{"compound": "hexagonal molybdenum rhenium sulfide MoReS4", "space_group": "P-6m2", "method": "rev-vdW-DF2", "volume [Å³/atom]": 17.7}
{"compound": "cubic AlHfLaO6Pb", "space_group": "F-43m", "method": "DFT-r2SCAN", "energy of formation [eV/atom]": -3.11}
{"compound": "orthorhombic molybdenum tungsten sulfide Mo3WS8", "space_group": "Imm2", "method": "DFT-r2SCAN", "calculated smallest direct gap [eV]": 1.641}
{"compound": "tetragonal barium titanium tin oxide Ba2TiSnO6", "space_group": "P4/mmm", "method": "DFT-PBE", "density [g/cm³]": 6.421, "mean distance to the nearest neighbour [Å]": 2.197, "lattice constant a [Å]": 5.803, "lattice constant c [Å]": 4.126, "mean distance from the Ba site to its 8 nearest neighbours [Å]": 2.906}